a free-standing (-111) film of 6 cation layers cut from monoclinic (P21/c) Hf0.5Zr0.5O2, Hf and Zr in alternate planes, bare, doped with 2 La for Hf and 1 O vacancy per 44 Å² cell, dopants in the second cation layer by r2SCAN+rVV10 (remark: not checked against measurements; includes a move of the O vacancy to the surface; the k-mesh can miss a band edge) → dopant-side surface ionization potential 6.77 eV, ionization energy at the surface far from the dopants 6.82 eV, electron affinity of the surface near the dopants 2.74 eV, electron affinity E_ea of the film face away from the dopants 2.79 eV, calculated band gap (counting any surface states) 4.03 eV
vacuum-separated ZrO2 (100) slab containing 6 cation planes and constructed from the antipolar orthorhombic structure (space group Pbca), indexed on a 10.1 × 5.3 × 5.1 Å cell, with 2 × (O added as a peroxide) on each face per 27 Å² cell by one-shot HSE06 on r2SCAN+rVV10 orbitals and geometries (remark: not checked against measurements; the k-mesh can miss a band edge) → ionisation potential averaged over the two faces 8.73 eV, electron affinity referenced to the mean vacuum level of the two surfaces 4.56 eV, calculated band gap (counting any surface states) 4.16 eV
freestanding (001)-oriented tetragonal HfO2 (P42/nmc) thin film with a thickness of 6 cation layers, indexed on a 3.6 × 3.6 × 5.2 Å cell, with 1 × (O replaced by 2 F) on each face per 25 Å² cell by HSE06 on r2SCAN+rVV10 geometries (remark: not checked against measurements; the film left that phase as it relaxed, and what it became depends on the search; the k-mesh can miss a band edge) → ionisation potential averaged over the two faces 9.07 eV, electron affinity referenced to the mean vacuum level of the two surfaces 2.93 eV, calculated band gap (counting any surface states) 6.14 eV
isolated slab of 5 cation layers cleaved from bulk rutile TiO2 (P42/mnm) along the (001) plane, bare by one-shot HSE06 on r2SCAN+rVV10 orbitals and geometries (remark: not checked against measurements; the k-mesh can miss a band edge) → ionisation potential averaged over the two faces 6.84 eV
freestanding (100)-oriented tetragonal Hf0.5Zr0.5O2 (P42/nmc) thin film with a thickness of 8 cation layers, indexed on a 3.6 × 3.6 × 5.2 Å cell, Hf and Zr in alternate planes, 2×1 cell, bare by r2SCAN+rVV10 (remark: not checked against measurements; it may have no barrier to the lower form; only metastable; the k-mesh can miss a band edge) → higher of the two faces' vacuum levels minus the valence band edge energy 7.04 eV, surface ionization potential on the side where the vacuum level lies lower 5.54 eV, higher-vacuum-level-side electron affinity 4.10 eV, E_vac − E_CBM on the side where the vacuum level is lower 2.60 eV, calculated band gap (counting any surface states) 2.94 eV
free-standing (01-11) film of 6 cation layers cut from hexagonal (P-3m1) La2O3, indexed on a 3.9 × 3.9 × 6.1 Å cell, 2×1 cell, with 3 H2O taken up on each face per 55 Å² cell by r2SCAN+rVV10 (remark: not checked against measurements; sensitive to the arrangement of H; the k-mesh can miss a band edge) → ionisation potential averaged over the two faces 5.47 eV, electron affinity referenced to the mean vacuum level of the two surfaces 1.23 eV, calculated band gap (counting any surface states) 4.24 eV
unsupported (001) nanosheet of 6 cation layers taken from the θ polymorph of Al2O3 (C2/m), indexed on a 11.8 × 2.9 × 5.6 Å cell, 2×1 cell, with 1 NH3 taken up on each face per 34 Å² cell by one-shot HSE06 on r2SCAN+rVV10 orbitals and geometries (remark: this method missed its lab check; sensitive to the arrangement of H; the k-mesh can miss a band edge) → ionization energy from the bulk VBM averaged over both surfaces 7.87 eV
unsupported 6-cation-layer HfO2 (-111) slab cleaved from the monoclinic P21/c phase, bare, doped with 1 La for Hf and 1 interstitial H per 44 Å² cell, dopants in the middle layers by one-shot HSE06 on r2SCAN+rVV10 orbitals and geometries (remark: not checked against measurements; the k-mesh can miss a band edge) → higher of the two faces' vacuum levels minus the valence band edge energy 7.57 eV, surface ionization potential on the side where the vacuum level lies lower 6.94 eV, higher-vacuum-level-side electron affinity 2.75 eV, E_vac − E_CBM on the side where the vacuum level is lower 2.12 eV, calculated band gap (counting any surface states) 4.82 eV
a free-standing (0001) film of 6 cation layers cut from α (corundum, R-3c) Ga2O3, indexed on a 5.0 × 5.0 × 13.4 Å cell, with 1 H2O taken up on each face per 22 Å² cell by one-shot HSE06 on r2SCAN+rVV10 orbitals and geometries (remark: this method missed its lab check; sensitive to the arrangement of H; the k-mesh can miss a band edge) → ionization energy from the bulk VBM averaged over both surfaces 8.79 eV
a free-standing (11-20) film of 5 cation layers cut from wurtzite (P63mc) AlN, bare by HSE06 on r2SCAN+rVV10 geometries (remark: not checked against measurements; the k-mesh can miss a band edge) → ionisation potential averaged over the two faces 6.34 eV, electron affinity referenced to the mean vacuum level of the two surfaces 2.37 eV, calculated band gap (counting any surface states) 3.98 eV
free-standing wz-ZnO(10-10) (bulk space group P6_3mc, thickness of 6 cation layers), 2×1 cell, with 3 H2O taken up on each face per 34 Å² cell by r2SCAN+rVV10 (remark: the same calculation in HSE06 missed its lab check; some molecules are loosely bound and turn easily; sensitive to the arrangement of H; the k-mesh can miss a band edge) → ionization energy from the bulk VBM averaged over both surfaces 6.13 eV
unsupported (100) nanosheet of 9 cation layers taken from cubic rock-salt MgO (Fm-3m), bare by r2SCAN+rVV10 (remark: the same calculation in HSE06 missed its lab check; the k-mesh can miss a band edge) → ionization energy from the bulk VBM averaged over both surfaces 5.47 eV